rSCAN predicts that Al$_4$NbTi$_3$ [Pm, no. 6] (remark: doubtful: it includes the strain energy of another functional's geometry) has a ΔE$_{mix}$ vs. Pnma TiAl and Pnma NbAl of -6.768 meV atom⁻¹.